{"compound": "MoF5/Si-terminated Mo3Si(110) with an Cl precoverage of 7.4 nm⁻²", "system": "supercell area of 1.35 nm²", "method": "optB88-vdW//rev-vdW-DF2", "remark": "the same calculation in rev-vdW-DF2 missed its lab check on clean surfaces; the layer rearranges into a higher form than its reference, and a lower one may exist; it may split as it lands", "energy of adsorption (negative = exothermic) [eV]": -1.16}
{"compound": "Ti(OiPr)4 adsorbed on bare rutile TiO2(110)", "system": "molecularly adsorbed at 0.65 per nm²", "method": "RPBE-D3//r2SCAN+rVV10", "remark": "not checked against measurements; depends on the slab's thickness; at best metastable, as a reacted form is lower in r2SCAN+rVV10", "adsorption energy, defined as E(adsorbate/surface) − E(surface) − E(free adsorbate) [eV]": -2.17}
{"compound": "SiH3CH3(ads) on CoSi2(111) (Si-term., 3.6 CO/nm² preadsorbed)", "system": "supercell area of 1.12 nm²", "method": "r2SCAN+rVV10//rev-vdW-DF2", "remark": "the same calculation in rev-vdW-DF2 missed its lab check on clean surfaces", "energy of adsorption (negative = exothermic) [eV]": -0.36, "adsorption energy difference from the bare surface (positive if weaker) [eV]": -0.08}
{"compound": "RuCp2 adsorbed on bare diamond(100), with symmetric dimers (2×1)", "system": "molecularly adsorbed at 0.99 per nm²", "method": "HSE06-D3//r2SCAN+rVV10", "remark": "the same calculation in r2SCAN+rVV10 missed its lab check; partly dissociated, with a bond stretched by over 18%; at best metastable, as a reacted form is lower in r2SCAN+rVV10", "adsorption energy, defined as E(adsorbate/surface) − E(surface) − E(free adsorbate) [eV]": -4.41}
{"compound": "SiHCl3 on an unpassivated rutile SnO2(110) surface", "system": "molecularly adsorbed at 0.78 per nm²", "method": "RPBE-D3//r2SCAN+rVV10", "remark": "not checked against measurements; depends on the slab's thickness; at best metastable, as a reacted form is lower in r2SCAN+rVV10", "adsorption energy, defined as E(adsorbate/surface) − E(surface) − E(free adsorbate) [eV]": -0.71}
{"compound": "AlH2(EtCp) adsorbed on Al/Ru-terminated RuAl(110)", "method": "r2SCAN+rVV10//rev-vdW-DF2", "remark": "the same calculation in rev-vdW-DF2 missed its lab check; an adsorbate's ring lies on the surface, and has nearly left its metal; the slab's lower magnetic state isn't used", "energy of adsorption (negative = exothermic) [eV]": -4.92, "energy of formation from Al(s), CH4(g) and H2(g) [eV]": 3.81}
{"compound": "Zn(C2H5)2 adsorbed on Rh(111) already carrying 5.0 C2H5 adsorbates per square nanometre", "system": "supercell area of 1.01 nm²", "method": "RPBE//rev-vdW-DF2", "remark": "the same calculation in rev-vdW-DF2 missed its lab check on clean surfaces; an adsorbed state may be short-lived; only a state on top of the layer, and a chemisorbed one may have been missed", "energy of adsorption (negative = exothermic) [eV]": 0.36}
{"compound": "AlMe2(OiPr) adsorbed on a free monolayer of WSe2", "system": "molecularly adsorbed at 0.66 per nm²", "method": "HSE06-D3//r2SCAN+rVV10", "remark": "not checked against measurements; counts from the monomer, though the vapour can be largely dimers", "adsorption energy, defined as E(adsorbate/surface) − E(surface) − E(free adsorbate) [eV]": -1.02}
{"compound": "WCl6 on N(CH3)2-precovered (3.2 nm⁻²) Si-terminated tetragonal WSi2(112)", "system": "supercell area of 1.24 nm²", "method": "r2SCAN+rVV10//rev-vdW-DF2", "remark": "the same calculation in rev-vdW-DF2 missed its lab check on clean surfaces; it may split as it lands", "energy of adsorption (negative = exothermic) [eV]": -2.64}
{"compound": "IrCl(CO)3 adsorbed on Ir(111) precovered with 7.8 Si per nm²", "system": "1.03 nm² cell", "method": "optB88-vdW//rev-vdW-DF2", "remark": "the same calculation in rev-vdW-DF2 missed its lab check on clean surfaces; a bond is so stretched that an adsorbate may be little more than its pieces; it may split as it lands", "energy of adsorption (negative = exothermic) [eV]": -2.35, "adsorption energy difference from the bare surface (positive if weaker) [eV]": 0.88}
{"compound": "Ni(Me-amd)2 adsorbed on Ni/Si-terminated NiSi(111) precovered with 3.9 CH3 per nm²", "system": "1.54 nm² cell, Me-amd: N,N'-dimethylacetamidinate", "method": "RPBE//rev-vdW-DF2", "remark": "the same calculation in rev-vdW-DF2 missed its lab check on clean surfaces; the layer rearranges into a higher form than its reference, and a lower one may exist", "energy of adsorption (negative = exothermic) [eV]": -0.08, "adsorption energy difference from the bare surface (positive if weaker) [eV]": 2.28}
{"compound": "CH3CH2I adsorbed on Ru(0001) already carrying 4.9 C2H5 adsorbates per square nanometre", "system": "supercell area of 1.02 nm²", "method": "r2SCAN+rVV10//rev-vdW-DF2", "remark": "the same calculation in rev-vdW-DF2 missed its lab check on clean surfaces; the layer has a lower arrangement that the search missed; the search may have missed a lower arrangement of the layer", "energy of adsorption (negative = exothermic) [eV]": -1.03, "adsorption energy difference from the bare surface (positive if weaker) [eV]": 0.61}
{"compound": "CH3CH(CH3)OH adsorbed on Mo(110) already carrying 10.7 CO adsorbates per square nanometre", "system": "supercell area of 1.12 nm²", "method": "rev-vdW-DF2", "remark": "this method missed its lab check on clean surfaces", "energy of adsorption (negative = exothermic) [eV]": -0.25}
{"compound": "atomic N adsorbed on GaN(10-10), with one OH on each top Ga and one H on each top N", "system": "coverage 1.01 per nm²", "method": "r2SCAN+rVV10", "remark": "not checked against measurements; at best metastable, as a reacted form is lower in r2SCAN+rVV10; a bond of the surface opens", "adsorption energy, defined as E(adsorbate/surface) − E(surface) − E(free adsorbate) [eV]": -1.09, "E_ad referenced to 0.5 N2 [eV]": 3.71}
{"compound": "Co(iPr-dad)2 adsorbed on Co/Si-terminated CoSi(100) precovered with 3.8 I per nm²", "system": "1.56 nm² cell, iPr-dad: 1,4-diisopropyl-1,4-diazabutadiene", "method": "RPBE//rev-vdW-DF2", "remark": "the same calculation in rev-vdW-DF2 missed its lab check on clean surfaces; the search may have missed a lower arrangement of the layer", "energy of adsorption (negative = exothermic) [eV]": 0.68}
{"compound": "pyridine adsorbed on bare rutile GeO2(110)", "system": "molecularly adsorbed at 0.93 per nm²", "method": "RPBE-D3//r2SCAN+rVV10", "remark": "depends on the slab's thickness", "adsorption energy, defined as E(adsorbate/surface) − E(surface) − E(free adsorbate) [eV]": -1.58}
{"compound": "TaCl5 adsorbate on a fluorinated m-ZrO2(-111) slab, 18.0 F atoms/nm²", "system": "molecularly adsorbed at 0.75 per nm²", "method": "RPBE-D3//r2SCAN+rVV10", "remark": "not checked against measurements; the surface is metastable, as it has a lower form; a bond of the surface opens", "adsorption energy, defined as E(adsorbate/surface) − E(surface) − E(free adsorbate) [eV]": -0.35}
{"compound": "AlMe2(OiPr) adsorbed on hydroxylated bixbyite In2O3(111), with 3.4 bridging OH per nm²", "system": "molecularly adsorbed at 0.56 per nm²", "method": "HSE06-D3//r2SCAN+rVV10", "remark": "not checked against measurements; counts from the monomer, though the vapour can be largely dimers", "adsorption energy, defined as E(adsorbate/surface) − E(surface) − E(free adsorbate) [eV]": -3.12}
{"compound": "ZnEt2 adsorbed on β-Si3N4(10-10) with 4.5 NH2 and 4.5 NH per nm²", "system": "molecularly adsorbed at 0.76 per nm²", "method": "r2SCAN+rVV10", "remark": "not checked against measurements", "adsorption energy, defined as E(adsorbate/surface) − E(surface) − E(free adsorbate) [eV]": -1.08}
{"compound": "Al(N(CH3)2)I2 adsorbed on Al/Cu-terminated θ-CuAl2(101)", "method": "rev-vdW-DF2", "remark": "this method missed its lab check", "energy of adsorption (negative = exothermic) [eV]": -2.31, "reaction energy of formation from solid aluminum and the gases CH4, NH3, HI and H2 [eV]": -2.63}
{"compound": "SiF2(CH3)2 on Pt(111)", "method": "RPBE//rev-vdW-DF2", "remark": "the same calculation in rev-vdW-DF2 missed its lab check", "energy of adsorption (negative = exothermic) [eV]": 0.24, "formation energy with CH4(g), SiH4(g), HF(g) and H2(g) as reference species [eV]": -1.62}
{"compound": "PH3 adsorbed on fluorinated α-Al2O3(0001), with 5.1 terminal F and 5.1 bridging F per nm²", "system": "coverage 0.73 per nm², intact", "method": "rev-vdW-DF2//r2SCAN+rVV10", "remark": "not checked against measurements", "adsorption energy, defined as E(adsorbate/surface) − E(surface) − E(free adsorbate) [eV]": -0.63}
{"compound": "CoCp2 adsorbed on hydroxylated β-Ga2O3(010), with 5.8 terminal OH and 5.8 bridging OH per nm²", "system": "coverage 0.73 per nm², intact", "method": "HSE06-D3//r2SCAN+rVV10", "remark": "not checked against measurements", "adsorption energy, defined as E(adsorbate/surface) − E(surface) − E(free adsorbate) [eV]": -0.88}
{"compound": "Al(CH3CH(CH2)CH3)2(MeCp) adsorbed on Al-terminated D023-ZrAl3(110)", "method": "rev-vdW-DF2", "remark": "this method missed its lab check", "energy of adsorption (negative = exothermic) [eV]": -1.35, "energy of formation from Al(s), CH4(g) and H2(g) [eV]": 10.07}
{"compound": "Ru(EtCp)2 adsorbed on bare Ge(100), with buckled dimers (p(2×2))", "system": "molecularly adsorbed at 0.78 per nm²", "method": "ωB97M-V//r2SCAN+rVV10", "remark": "the same calculation in r2SCAN+rVV10 missed its lab check; partly dissociated, with a bond stretched by over 18%", "adsorption energy, defined as E(adsorbate/surface) − E(surface) − E(free adsorbate) [eV]": -0.99}
{"compound": "SiCl4 adsorbed on Si-terminated NbSi2(10-12) precovered with 6.5 Br per nm²", "system": "1.53 nm² cell", "method": "r2SCAN+rVV10//rev-vdW-DF2", "remark": "the same calculation in rev-vdW-DF2 missed its lab check on clean surfaces; the surface itself rearranges", "energy of adsorption (negative = exothermic) [eV]": -0.38, "adsorption energy difference from the bare surface (positive if weaker) [eV]": 0.03}
{"compound": "CH3NC(CH3)NCH2 adsorbed on Al-terminated Ni2Al3(10-11)", "method": "optB88-vdW//rev-vdW-DF2", "remark": "the same calculation in rev-vdW-DF2 missed its lab check", "energy of adsorption (negative = exothermic) [eV]": -4.17, "reaction energy to form it from the gases CH4, NH3 and H2 [eV]": 1.86}
{"compound": "HI adsorbed on Al/Sc-terminated Al3Sc(111) precovered with 6.0 I per nm²", "system": "1.16 nm² cell", "method": "optB88-vdW//rev-vdW-DF2", "remark": "the same calculation in rev-vdW-DF2 missed its lab check on clean surfaces", "energy of adsorption (negative = exothermic) [eV]": -0.30}
{"compound": "SiHCl3 on Si-terminated C54 TiSi2(111) with a preadsorbed bromine density of 8.8 × 10¹⁴ atoms/cm²", "system": "supercell area of 1.36 nm²", "method": "optB88-vdW//rev-vdW-DF2", "remark": "the same calculation in rev-vdW-DF2 missed its lab check on clean surfaces; the surface itself rearranges; the layer has a lower arrangement that the search missed; the search may have missed a lower arrangement of the layer; may include a further rebuilding of the surface; the layer is metastable", "energy of adsorption (negative = exothermic) [eV]": -0.51}
{"compound": "CH3NC(CH3)NCH2 adsorbed on Cu(111)", "method": "rev-vdW-DF2", "remark": "this method missed its lab check", "energy of adsorption (negative = exothermic) [eV]": -1.54, "reaction energy to form it from the gases CH4, NH3 and H2 [eV]": 4.60}
{"compound": "HfCp(NMe2)3 adsorbed on Si(100)-(2×1), with one NH2 and one H on each dimer, and every NH2 on the same side of the row", "system": "molecularly adsorbed at 0.85 per nm²", "method": "HSE06-D3//r2SCAN+rVV10", "remark": "not checked against measurements", "adsorption energy, defined as E(adsorbate/surface) − E(surface) − E(free adsorbate) [eV]": -0.82}
{"compound": "Cl2 on clean monoclinic HfO2(001)", "system": "molecularly adsorbed at 0.95 per nm²", "method": "HSE06-D3//r2SCAN+rVV10", "remark": "not checked against measurements; partly dissociated, with a bond stretched by over 18%; the surface is metastable, as it has a lower form; at best metastable, as a reacted form is lower in r2SCAN+rVV10; a bond of the surface opens", "adsorption energy, defined as E(adsorbate/surface) − E(surface) − E(free adsorbate) [eV]": -0.77}